Within DFT (r2SCAN), orthorhombic Mn4Na4PAs3 in Pmm2, no. 25 (nonmagnetic calculation) is found to have a computed band gap of 0.0 eV.

cubic TaCaO3 in Pm-3m, no. 221 was studied in MACE-MPA-0 (machine-learned potential), where its B_0 equals 194 GPa.

Within DFT (LDA), monoclinic Ge3Si5C4 in Pm, no. 6 ((100) biaxial strain, ε = -1.2%) is found to have a computed band gap of 0.0 eV.

tetragonal SnSi2 in I4/mmm, no. 139 was studied in DFT-PBEsol, where its density of electronic states g(E) within roughly 0.2 eV on either side of the Fermi level equals 0.477 states/eV per atom, its average v_F equals 12.14 10⁵ m/s, its G_Hill equals 15.20 GPa, its polycrystalline Young's modulus (Hill) equals 42.31 GPa, its ΔE relative to P3m1 equals 149.2 meV/atom and its isotropic Poisson ratio (VRH) equals 0.392.